Calculated properties

1. monoclinic KN2O2SF5 (#11), chlorine at the sulfur position (Cl(S)), sublattice concentration 1/4: r2SCAN+D3(BJ) ΔE_sub 8.11 eV